formula; symmetry; case; theory; E(ε) − E(0) [meV atom⁻¹]; uniaxial stress (tension positive) [GPa]
WAl5; R32; +1.2% uniaxial strain along [1-100]; PET-MAD-S 1.6 (machine-learned potential); 1.124; 1.927